Crystal	Symmetry	Case	Theory	Remark	Displacement d_max of the most displaced host atom [Å]
LuSc2F9	Cmmm	neutral Lu interstitial, 24-atom cell	GGA-PBEsol	-	0.917
schafarzikite-type NiSb2O4	-	neutral O self-interstitial (O_i), 28-atom cell	GGA-PBE	not the ground state	0.214
BaSrTi2O6	#99	neutral H in an interstitial position (H_i), 30-atom cell	GGA-PBE	-	0.264
Al3AsSb2	#115	neutral H in an interstitial position (H_i), 24-atom cell	GGA-PBE	-	0.684
NbMoN2	#187	neutral H in an interstitial position (H_i), 36-atom cell	GGA-PBEsol	-	0.062
MoReS2Se2	P1	neutral S interstitial, 24-atom cell	PBE+D3(BJ)	doubtful: the cells may differ in a second way, such as a distortion that only some of them made, so their differences needn't come from the stated change	0.420
InGa3Se3S	#156	neutral S self-interstitial (S_i), 32-atom cell	PBE+D3(BJ)	-	0.826
C15 Laves phase BaPd2	#227	neutral N in an interstitial position (N_i), 24-atom cell	r²SCAN	-	0.226